DFT results

monoclinic hafnium oxide in No. 14, nitrogen–tin defect pair (NO–SnHf), in its lowest form at each charge; DFT-HSE06 (remark: not checked against measurements); change in formation energy at a hydrostatic volume change of -1.5% (charge +1, Fermi level at the valence band top): 48 meV; change in formation energy at a hydrostatic volume change of +1.5% (charge +1, Fermi level at the valence band top): -50 meV; change in formation energy at -2% biaxial strain in the (001) plane (charge +1, Fermi level at the valence band top): -92 meV; change in formation energy at -1% strain under uniaxial stress along [100] (charge +1, Fermi level at the valence band top): -9 meV; change in formation energy at +1% strain under uniaxial stress along [100] (charge +1, Fermi level at the valence band top): 11 meV
am-SiO₂ with a surface OH concentration of 4.1 per nm², O atom (in ClOV; bonded to V; accepting an H bond from O) of the adsorbed product of the step O-H* + O-VOCl2* → (O)2VOCl* + HCl (earlier: VOCl3 binds at O-H and loses Cl as HCl), coverage 0.69 per nm²; r2SCAN on r2SCAN+rVV10 geometries (remark: one small patch, and a learned potential made the glass; the surface is metastable, as it has a lower form; the product may have lower forms); Bader charge of O (ground state): -0.74 e; Bader charge of O (with the core hole, counting its charge): -0.48 e; adsorbate's gain of Bader electrons with the core hole (which overstates the charge transfer): 0.42
BaF2 in Fm-3m, fluorite-type structure, in tension along [110], other stresses relaxed; RPBE (remark: the same calculation in r2SCAN missed its lab check; in r2SCAN an instability sets in before the peak); ideal tensile strength (first peak of the true stress): 5.59 GPa
reaction Zr(CH3O)(MeCp)2* → Zr(CH3O)(MeCp)* + (MeCp)* on Al-terminated D023-ZrAl3(110); r2SCAN+rVV10//rev-vdW-DF2 (remark: the same calculation in rev-vdW-DF2 missed its lab check; the barrier may be far too high, as the path may not begin at the reactant's lowest pose; no saddle was found on the path); energy of the proposed path's top above the adsorbed reactant: 0.57 eV
TaTiN₂ in No. 141, substitutional sodium on the titanium site (NaTi), an ordered alloy; RPBE on r2SCAN geometries (remark: not checked against measurements); solution energy (against bulk Na and bulk Ti): 1.79 eV
InN (P63mc) with Te on 6.25% of the N sites (2.0×10²¹ cm⁻³), periodic array of neutral dopants, at the undoped r2SCAN lattice, no spin-orbit coupling; TASK on r2SCAN geometries (remark: not checked against measurements); Fermi level above the conduction band edge (undoped host with as many electrons in rigid bands): 2.061 eV; density of states at the Fermi level (undoped host with as many electrons in rigid bands): 2.7e+21 per eV per cm³
dissociation of adsorbed AlI₃ into AlI₂* and I* on the Al/Rh-terminated (110) surface of RhAl at an I precoverage of 4.9 nm⁻², 1.01 nm² cell; RPBE//rev-vdW-DF2 (remark: the barrier may be too high, as the path starts above the reactants' lowest state; any barrier to entering the layer is left out; no saddle, and the path may rise further); energy of the proposed path's top relative to the gas-phase reactant: 1.88 eV
N on O's site near the interface of amorphous Al2O3 on amorphous In3GaZn2O8, 0.1 Å into the amorphous In3GaZn2O8 from interface 1; HISS (remark: one site in one model; a metastable level in HSE06; the glass itself may hold the carrier; the same calculation in HSE06 missed its lab check); transition level above valence band of amorphous In3GaZn2O8 (0/-1): 2.32 eV
ferroelectric Pca2_1 Hf₀.₅Zr₀.₅O₂(001) film sandwiched between V(110) electrodes under short-circuit conditions, 8 cation planes thick, ordered alloy, bcc V strained to fit the film, abrupt single-domain model, polarization counted from cubic fluorite, polarized from bottom to top, with one O moved from the film's outermost layer into the electrode at the bottom interface, one per 79 Å², neutral cell; r2SCAN+rVV10 (remark: not checked against measurements); number of electrons that the defect gives the bottom electrode's own atoms (Bader): -0.07; number of electrons that the defect gives the top electrode's own atoms (Bader): -0.45; Bader charge of the moved O: -1.38 e; depth of the moved O past the electrode's first metal plane: 3.04 Å
amorphous In-Ga-Zn oxide (In:Ga:Zn = 2:1:2), Ga atom (bonded to 4 O; 2.64 Å from the defect) at interstitial H (charge -1; as a hydroxyl; nearest metals Ga at 2.3 Å, Ga at 2.5 Å, Ga at 2.6 Å, Zn at 2.6 Å and In at 2.6 Å); LAK on r2SCAN geometries (remark: such values missed their lab check; a learned potential made the glass; metals trap two of the electrons, and in HSE06 such forms are almost never as stable as charge +1; includes a lasting rearrangement of the glass); quadrupole coupling C_Q of ⁷¹Ga: 19.0 MHz
SiH₃Cl(ad) → SiH₂Cl(ad) + H(ad) on Co/Si-terminated CoSi(100) precovered with 8.5 × 10¹⁴ Cl atoms/cm², 1.17 nm² cell; optB88-vdW//rev-vdW-DF2 (remark: the same calculation in rev-vdW-DF2 missed its lab check on clean surfaces' barriers; the surface itself rearranges; the layer rearranges into a higher form than its reference, and a lower one may exist); reverse activation barrier from the separately adsorbed products: 0.40 eV
3C-silicon carbide in No. 216, substitutional copper on the silicon site (CuSi), 3C polytype, charge -2, spin 1/2, about C1 symmetry; r2SCAN on HSE06 geometries; net spin on all the C atoms: 0.60 electrons; net spin on all the Cu atoms: 0.38 electrons; net spin on all the Si atoms: 0.02 electrons
In at the (11-21)[1-100] symmetric tilt grain boundary in hcp Ru, substituting for Ru on the boundary plane, one solute atom per 0.84 nm²; DFT-r2SCAN (remark: this method missed its lab check); segregation energy from a substitutional site in bulk Ru (negative if bound): -0.45 eV
fluorinated wurtzite ZnO(10-10), with 11.9 F per nm², C atom (bonded to 3 H and C; one of 2 alike) of intact adsorbed acetylacetone (enol), coverage 0.75 per nm²; r2SCAN ΔSCF on r2SCAN+rVV10 geometries (remark: its lab check passed, but had no case like this; the surface is metastable, as it has a lower form; at best metastable, as a reacted form is lower; a bond of the surface opens); core-level C 1s binding energy (from the vacuum level of the adsorbate-free surface, calibrated to one measured line): 291.50 eV
polar orthorhombic HfO₂ (space group Pca2_1) with 3.12% of the cations replaced by Ca and 6.25% by Ta, stress-free, one quasi-random Hf29Ta2CaO64 cell, lowest unconstrained path found for polarization reversal in 32 formula units; HSE06 on r2SCAN+rVV10 geometries (remark: not checked against measurements); switching barrier: 66.6 meV per formula unit
gas-phase protolysis Ir(acac)(cod) + CH3CH(CH3)OH → Ir(CH3CH(CH3)O)(cod) + Hacac, Hacac: acetylacetone (enol), acac: acetylacetonate, cod: 1,5-cyclooctadiene; r2SCAN-D4//ωB97X-D3(BJ) (remark: the same calculation in ωB97M-V missed its lab check on transition metals' reaction enthalpies); reaction enthalpy at 298 K: 129.0 kJ/mol